At the r²SCAN level, PuTh2Ca3N6 (C2/m, #12) shows an enthalpy of formation of -1.56 eV/atom.

At the r²SCAN level, ScBaIO6 (P312, #149) shows an enthalpy of formation of -2.09 eV/atom.

According to r²SCAN, SrCa10Mg2 (Fmmm) has an enthalpy of formation of 0.04 eV/atom.

As measured, SrF2 (cubic, Fm-3m) has a formation enthalpy of -1233 kJ/mol. At the r²SCAN level, Ni2In-type strontium fluoride (P6_3/mmc, #194) shows an enthalpy of formation of -4.10 eV/atom.

At the r²SCAN level, LiF3 (R-3m, #166) shows an enthalpy of formation of -1.51 eV/atom.

At the r²SCAN level, Pd3NiTiZr2As4 (Pm, #6) shows an enthalpy of formation of -0.85 eV/atom.

At the r²SCAN+rVV10 level, AlI3Cl4 (Pmn2_1, #31) shows an enthalpy of formation of -0.94 eV/atom.

According to r²SCAN, Y2ScCu (Imm2) has an enthalpy of formation of -0.06 eV/atom.